Computed values

* Cu2InGaO4 (space group C2/m): r²SCAN energy of formation -1.39 eV/atom
* TiMoS2Te2 (space group P-6m2): optB88-vdW energy of formation -0.79 eV/atom
* Na2AlF5 (space group P4/mmm): HSE energy of formation -3.26 eV/atom
* Na4Ag2BrCl5 (space group Cmmm): mBEEF energy of formation -1.57 eV/atom